Calculated properties

## Pb3CdS2Se2 [R-3m]
r2SCAN results
heat of formation: -0.7 eV per atom